DFT results

hydroxylated (-111) surface of monoclinic HfO2 with 2.3 terminal and 2.3 bridging OH groups per nm², Hf atom (in C4H13HfN2; bonded to H and 2 N, and to 2 O of the surface) of the adsorbed product of the step O-Hf(NMe2)3* → O-HfH(NMe2)2* + MeN=CH2 (earlier: Hf(NMe2)4 binds at O-H and loses NMe2 as HNMe2), adsorbed at a surface density of 0.76 × 10¹⁴ per cm² by r2SCAN+rVV10 (remark: the product may have lower forms) => internuclear distance of the hafnium-hydrogen bond 1.95 angstrom, minimum bond distance r_min(Hf–N) 2.05 angstrom, largest bonded Hf–N distance 2.16 angstrom, shortest Hf–O bond length to the surface 1.90 angstrom, d_max(Hf–O) to the surface 2.14 angstrom, height h above the top non-H atom of the adsorbate-free slab 0.7 angstrom